Computed values

Crystal & Space group & System & Theory & Remark & Result \\
\hline
NbMn4Al & F-43m & - & DFT-HSE06 & - & frequency of the lowest Γ-point optical mode (negative values denote imaginary frequencies) -75.66 cm-1 \\
Cd3Cu & Pmm2 & - & PET-OMAD-S (machine-learned potential) & - & volume per atom 17.8 Å3/atom \\
B5Bi2As2Sb & R3m & +2% equibiaxial strain in (0001), other strain components zero & r²SCAN+SOC & doubtful: the gap is so narrow that the bands may be crossed or inverted & calculated Eg 0.06 eV \\
In2GaAl2As5 & I-4m2 & - & DFT-r2SCAN & - & E_f -0.48 eV atom⁻¹ \\